DFT results

compound; space group; case; functional; remark; ΔEf [eV per atom]
Pb7S4Se3; R-3m; R-3m atomic arrangement with 29% mixed pairs; SCAN; doubtful: it includes the strain energy of another functional's geometry; -0.6
MoReS3Se; P3m1; -; PBE+D3(BJ); -; -0.6
In3Pb2Se2; R-3m; -; PBE; -; 0.0
Pt3Zn3Sb2; Pmm2; -; WC; doubtful: it includes the strain energy of another functional's geometry; -0.2
InCuNiSn; F-43m; -; PET-OMat-S (machine-learned potential); -; 0.3
Cu2InScO4; P2/m; -; PBEsol; -; -1.8
CoAg; P4/mmm; -; WC; doubtful: it includes the strain energy of another functional's geometry; 0.5
YbScSi2; Amm2; -; PBE; doubtful; -0.6
fluorite-type PtGa2; Fm-3m; -; MS2; -; -0.6
YScN2; Cm; -; WC; doubtful: it includes the strain energy of another functional's geometry; -1.9
SnGe3Se2Te2; C2/m; -; PBE; -; -0.2
Ta5NbC6; P-6; -; SevenNet-0 (machine-learned potential); -; -0.2
Al2CoNi; P4/mmm; -; PET-OMat-S (machine-learned potential); -; -0.6
NaMgAlSe3; C2/c; -; r2SCAN; -; -1.1
InSc2AlN4; I-4m2; -; PBE; -; -1.0
ordered In0.5Al0.5N; P3m1; -; PBEsol; -; -0.7
ordered HgS0.75Se0.25; C2/m; -; r2SCAN; doubtful; -0.1
TiTaAl6; C2/m; -; PBEsol; -; -0.4
GeSSe; P3m1; -; PBE+D3(BJ); -; -0.2
V2S2SeTe; P3m1; -; rev-vdW-DF2; -; -0.8
HfVC; Pnma; -; r2SCAN; doubtful: it includes the strain energy of another functional's geometry; -0.5
Cs2ZrF4Cl2; P4/mmm; -; vdW-DF-C09; doubtful: it includes the strain energy of another functional's geometry; -2.9
HfTiNbN3; P-3m1; -; PET-OMAD-S (machine-learned potential); -; -1.7
Mg2Ir5NiC2; P4/mbm; -; PBE; -; 0.1